Calculated properties

We ran r2SCAN on VBaO2 [R-3m] (remark: not the ground state) and found that its ΔH_f is -2.30 eV atom⁻¹.
We ran WC on InPt2Sc [P63/mmc] (remark: doubtful: it includes the strain energy of another functional's geometry) and found that its ΔH_f is -0.89 eV atom⁻¹.
We ran r2SCAN on ZnNbTa [P4/nmm] and found that its ΔH_f is 0.13 eV atom⁻¹.
We ran r²SCAN+rVV10 on FeMn2B2 [Cmmm] and found that its ΔH_f is -0.35 eV atom⁻¹.
We ran MACE-MPA-0 (machine-learned potential) on MnNiSi4 [P4/mmm] and found that its ΔH_f is -0.28 eV atom⁻¹.
When InCu2BTe2Se2 [P1] is calculated with LDA (remark: doubtful: it includes the strain energy of another functional's geometry), the ΔH_f is -0.09 eV atom⁻¹.
We ran optB86b-vdW on BaTiRuAs2 [I-4m2] (remark: doubtful: it includes the strain energy of another functional's geometry) and found that its ΔH_f is -0.86 eV atom⁻¹.
When MgScRuCu [F-43m] is calculated with HSE06, the ΔH_f is -0.29 eV atom⁻¹.
When NiAgIn [F-43m] is calculated with PET-OMat-S (machine-learned potential), the ΔH_f is 0.10 eV atom⁻¹.
When WTa3CN3 [Pm] is calculated with PET-OMAD-S (machine-learned potential), the ΔH_f is -1.01 eV atom⁻¹.
When NiCoYB2 [I-4m2] is calculated with PBEsol, the ΔH_f is -0.57 eV atom⁻¹.
We ran PBEsol on K2CsOCl [P4/mbm] and found that its ΔH_f is -1.41 eV atom⁻¹.
We ran PBEsol on Ag2AcBSe2S2 [C2] and found that its ΔH_f is -0.81 eV atom⁻¹.
When BiCsS2 [R3m] is calculated with r2SCAN, the ΔH_f is -0.91 eV atom⁻¹.
When AgBa4 [Pm-3m] is calculated with PBEsol, the ΔH_f is -0.04 eV atom⁻¹.
We ran r2SCAN on ZrTeH2 [R3m] and found that its ΔH_f is -0.69 eV atom⁻¹.
We ran HSE06 on AlLaOTe2 [Pca21] and found that its ΔH_f is -1.81 eV atom⁻¹.
When Ga2In2N3Sb [R3m] is calculated with PBEsol, the ΔH_f is 0.08 eV atom⁻¹.
We ran r²SCAN+D3(BJ)-ATM on ordered Mg0.5Zn0.5Se [Pmc21] and found that its ΔH_f is -1.13 eV atom⁻¹.
We ran r²SCAN-L on NiPtSi2 [Pmc21] and found that its ΔH_f is -0.48 eV atom⁻¹.
We ran PBEsol on Li2Sr2BrCl5 [P1] and found that its ΔH_f is -2.21 eV atom⁻¹.
When AlPt2TiSr [I-4m2] is calculated with r2SCAN, the ΔH_f is -0.96 eV atom⁻¹.
We ran vdW-DF-cx on In3TlH4Se4 [P1] (remark: doubtful: it includes the strain energy of another functional's geometry) and found that its ΔH_f is -0.24 eV atom⁻¹.
We ran MACE-MPA-0 (machine-learned potential) on ZnHg2CdTe2S2 [Cm] and found that its ΔH_f is -0.33 eV atom⁻¹.
When IrRuSc2 [P4/mmm] is calculated with r2SCAN, the ΔH_f is -0.90 eV atom⁻¹.
When AlTi2 [P63/mmc] is calculated with PET-MAD-S 1.6 (machine-learned potential), the ΔH_f is -0.36 eV atom⁻¹.
When MgSr2Sb2 [Cmc21] is calculated with r²SCAN+rVV10 (remark: doubtful: it includes the strain energy of another functional's geometry), the ΔH_f is -1.11 eV atom⁻¹.
We ran MS-B86bl on Ga2SbSe [P4/mmm] and found that its ΔH_f is -0.14 eV atom⁻¹.
We ran optB88-vdW on Pd3Mg2Sb [P-3m1] and found that its ΔH_f is -0.65 eV atom⁻¹.
We ran LDA on AlGaCuTi [Pmmm] and found that its ΔH_f is -0.43 eV atom⁻¹.
We ran r2SCAN on W2SiP [P4mm] and found that its ΔH_f is -0.25 eV atom⁻¹.
When YNi2Ga4 [I4/mmm] is calculated with SevenNet-l3i5 (machine-learned potential), the ΔH_f is -0.42 eV atom⁻¹.